Calculated properties

Within r²SCAN, an O atom (bonded to 1 In, 1 Ga and 1 Zn; 3.60 Å from the defect) at interstitial H (charge +1; as a hydroxyl; nearest metals Ga at 2.4 Å, Zn at 2.5 Å, Zn at 2.7 Å, Zn at 2.7 Å and Zn at 3.2 Å) in InGaZnO4 (amorphous, low density, 4.75 g/cm³) (remark: not checked against measurements; a learned potential made the glass; without the cell's charged background, about 0.2 eV higher per unit of positive charge; with the core hole its sign may differ) is found to have an initial-state O 1s core-level binding energy shift relative to the O average in the defect-free film of -0.06 eV and an initial-state contribution to the O 1s binding energy shift, referenced to the same atom with no defect present of 0.09 eV.